Calculated properties

With HISS, we obtain for a Ge dangling bond (backed by three Ge) near the interface of SiO2 on Ge(001) (0.7 Å into the Ge from interface 1, total charge +1, reaction: Ge-H + H on an anion → bare Ge + H2) (remark: one path at one site in one model; the reactants have a lower arrangement; not checked against measurements) a reactant-state energy measured from the separated neutral dangling bond, H2 in vacuum and a hole at the valence band maximum of germanium of -0.16 eV.
Calculations on dangling bond on a germanium atom with two Ge and one O nearest neighbors, in the vicinity of the GeO2/Ge(001) interface (0.9 Å into the Ge from interface 1, total charge +1, reaction: Ge-H + H in a bond of the channel → bare Ge + H2) with HISS (remark: one path at one site in one model; not checked against measurements) yield a reactant-state energy measured from the separated neutral dangling bond, H2 in vacuum and a hole at the valence band maximum of germanium of -0.03 eV and a final-state energy relative to the isolated neutral dangling bond, gas-phase H2 and a hole at the Ge VBM of 0.08 eV.